First-principles data

HSE12s predicts that chalcopyrite cadmium germanium arsenide in I-42d (at a pressure of 1 GPa) has a calculated smallest direct gap of 0.657 eV. In the lab, CdGeAs2 (chalcopyrite, I-42d) at ambient pressure shows a band gap of 0.53 eV (298 K).